{"formula": "diamond-cubic germanium", "case": "phosphorus–indium complex (P_{Ge}–In_{Ge})", "xc": "DFT-HSE06", "remark": "shallow levels aren't counted", "only stable charge [e]": 0}
{"formula": "c-silicon", "case": "fluorine–aluminum complex (F_{i}–Al_{Si})", "xc": "DFT-HSE06", "remark": "shallow levels aren't counted", "only stable charge [e]": 0}
{"formula": "zinc-blende ZnSe", "case": "selenium-site chlorine (Cl_{Se})", "xc": "DFT-HSE06", "remark": "shallow levels aren't counted", "only stable charge [e]": 1}
{"formula": "IGZO", "sg": "P2/m, #10", "case": "tin–hafnium complex (Sn_{Ga}–Hf_{In}), an ordered alloy", "xc": "DFT-HSE06", "remark": "Hf_In–Sn_Ga(+2) can rearrange into a lower defect; shallow levels aren't counted", "only stable charge [e]": 2}
{"formula": "wurtzite GaN", "sg": "P63mc", "case": "In on Ga's site next to Sn on Ga's site", "xc": "DFT-HSE06", "remark": "shallow levels aren't counted", "only stable charge [e]": 1}
{"formula": "beta-gallium(III) oxide", "case": "zirconium–hafnium complex (Zr_{Ga}–Hf_{Ga})", "xc": "DFT-HSE06", "remark": "shallow levels aren't counted", "only stable charge [e]": 2}
{"formula": "zinc-blende SiGe", "sg": "F-43m", "case": "interstitial O next to interstitial O, an ordered alloy", "xc": "DFT-HSE06", "remark": "shallow levels aren't counted", "only stable charge [e]": 0}
{"formula": "zinc-blende gallium antimonide", "case": "hydrogen–tellurium complex (H_{i}–Te_{Sb})", "xc": "DFT-HSE06", "remark": "the host may rearrange around Te_Sb–H_i(0); shallow levels aren't counted", "only stable charge [e]": 0}
{"formula": "2H-WS2", "sg": "P63/mmc", "case": "interstitial H next to interstitial H", "xc": "DFT-HSE06", "remark": "shallow levels aren't counted", "only stable charge [e]": 0}
{"formula": "rutile stannic oxide", "case": "antimony–antimony complex (Sb_{Sn}–Sb_{Sn})", "xc": "DFT-HSE06", "remark": "shallow levels aren't counted", "only stable charge [e]": 2}
{"formula": "rock-salt magnesia", "case": "lithium–fluorine complex (Li_{Mg}–F_{O})", "xc": "DFT-HSE06", "remark": "shallow levels aren't counted", "only stable charge [e]": 0}
{"formula": "CuAu-type In0.5Ga0.5As", "case": "tellurium–tellurium complex (Te_{As}–Te_{As}), an ordered alloy", "xc": "DFT-HSE06", "remark": "shallow levels aren't counted", "only stable charge [e]": 2}
{"formula": "cubic boron arsenide", "case": "boron-site silicon (Si_{B})", "xc": "DFT-HSE06", "remark": "shallow levels aren't counted", "only stable charge [e]": 1}
{"formula": "4H-SiC", "sg": "P63mc", "case": "S on C's site next to Sc on Si's site", "xc": "DFT-HSE06", "remark": "shallow levels aren't counted", "only stable charge [e]": 1}
{"formula": "alpha-SnO", "sg": "P4/nmm", "case": "In on Sn's site next to Y on Sn's site", "xc": "DFT-HSE06", "remark": "shallow levels aren't counted", "only stable charge [e]": 0}
{"formula": "zinc-blende gallium(III) arsenide", "sg": "F-43m, #216", "case": "silicon–carbon complex (Si_{Ga}–C_{As})", "xc": "DFT-HSE06", "remark": "shallow levels aren't counted", "only stable charge [e]": 0}
{"formula": "wurtzite ZnO", "sg": "P63mc", "case": "Al on Zn's site next to Si on Zn's site", "xc": "DFT-HSE06", "remark": "shallow levels aren't counted", "only stable charge [e]": 3}
{"formula": "cubic gallium(III) phosphide", "case": "zinc–sulfur complex (Zn_{Ga}–S_{P})", "xc": "DFT-HSE06", "remark": "shallow levels aren't counted", "only stable charge [e]": 0}
{"formula": "bixbyite In2O3", "sg": "Ia-3", "case": "Zr on In's site next to Zr on In's site", "xc": "DFT-HSE06", "remark": "shallow levels aren't counted", "only stable charge [e]": 2}
{"formula": "θ-aluminum oxide", "sg": "C2/m, #12", "case": "aluminum-site gallium (Ga_{Al})", "xc": "DFT-HSE06", "remark": "shallow levels aren't counted", "only stable charge [e]": 0}